According to r2SCAN, Pd5AgS (P4/mmm) (on the lattice of Pd5AgSe) has a mean nearest-neighbour (NN) spacing of 2.576 Å and an average distance from the S site to its 8 nearest neighbors of 2.474 Å.
According to HSE06, HfZrCO (R3m) has a calculated electronic band gap of 0.0 eV.
According to HSE06, CsIrSe2 (P-3m1) (on the lattice of CsIrS2) has a calculated electronic band gap of 1.8 eV.
At the BEEF-vdW level, 1T-NbSe2 (+5.4% shear strain between [11-20] and [0001]) shows a wavenumber of the lowest-lying optical phonon at the Brillouin zone centre (negative if imaginary) of 140.8 cm⁻¹.
According to HSE12, Zr6CuIn (Pm-3) has a VRH Poisson's ratio of 0.246, a longitudinal sound speed in the polycrystalline material of 4.911 km s⁻¹, a polycrystalline transverse sound velocity of 2.850 km s⁻¹ and a Θ_D (elastic) of 339.3 K.
According to HSE06, AgZnAlS3 (Cm) has a volume per atom of 21 Å³/atom.
According to r2SCAN+rVV10, ZrTi2Pd3Zn6 (Imm2) has a volume per atom of 15 Å³/atom.
According to PBEsol, Y2SiSe (P4/mmm) (remark: without LO-TO splitting) has a highest phonon wavenumber at q = 0 (without LO–TO splitting) of 286 cm⁻¹.
According to PBEsol, Sr2TaNO3 (Cmcm) (-2.4% biaxial strain in the (010) plane) has a wavenumber of the lowest-lying optical phonon at the Brillouin zone centre (negative if imaginary) of -67.05 cm⁻¹.
At the HSE06 level, CdHgZnSe3 (Cc) shows a calculated electronic band gap of 1.1 eV.
At the PBE0+SOC level, CaHfO3 (C2/m) shows a calculated electronic band gap of 5.9 eV.
According to DD-r2SCANH, HfSnO4 (Cmmm) (-0.5% biaxial strain in the (001) plane) has a calculated electronic band gap of 5.1 eV.
At the r2SCAN level, RuNi (R-3m) shows a wavenumber of the lowest-lying optical phonon at the Brillouin zone centre (negative if imaginary) of 139.6 cm⁻¹.
According to DD-r2SCANH, Mg6NPBi2 (Fm-3m) has a calculated smallest valence-to-conduction band gap at the same k-point of 1.175 eV.
At the r2SCAN level, LiCo2Si (Fm-3m) shows a volume per atom of 10 Å³/atom.
At the PBEsol level, ordered In0.25Al0.75P0.5Sb0.5 (Cm) (+2% biaxial strain in the (001) plane) shows a calculated smallest valence-to-conduction band gap at the same k-point of 0.963 eV.